compound & space group & functional & result \\
\hline
Sn$_{5}$Al$_{2}$Ba$_{2}$ & P4/mmm, tetragonal & r2SCAN & average Ba Bader charge 1.15 e; average Al Bader charge 0.29 e; average Sn Bader charge -0.58 e \\
ZnHg$_{2}$Mg$_{3}$Gd$_{3}$ & P$\bar{6}$2m, hexagonal & r2SCAN & average Gd Bader charge 1.40 e; average Mg Bader charge 1.25 e; average Hg Bader charge -2.53 e; average Zn Bader charge -2.88 e \\